compound & space group & case & functional & remark & directionally averaged hole effective mass (harmonic mean) [mₑ] \\
\hline
CdO$_{5}$Zn$_{4}$ & I$\bar{4}$m2 & - & PBEsol & doubtful: the gap is so narrow that the bands may be inverted & 0.180 \\
TaSbV2O10 & P4 & -0.8% biaxial strain in the (001) plane & RPBE & doubtful & 2.310 \\
BrCl$_{3}$K$_{4}$ & R$\bar{3}$m & +3% (0001) biaxial strain & RPBE+D3 & - & 2.622 \\
Hf3ZrS7Se & Cm & - & PBE+D3(BJ) & - & 0.317 \\